First-principles data

GaAs, Au on the Ga site, charge +1, spin 3/2, about C3v symmetry, nucleus: As with 4 Ga at 2.45 to 2.46 Å, 6.17 Å from the atom with the most spin, mean of 3 alike | r2SCAN on HSE06 geometries (remark: the ground state is unsure; the isotropic part lacks core polarization; in a test radical the isotropic part was over 25% off the all-electron value) | A_iso(⁷⁵As): 10.9 MHz | axial component T of the As-75 hyperfine tensor (A∥ = a_iso + 2T): 4.73 MHz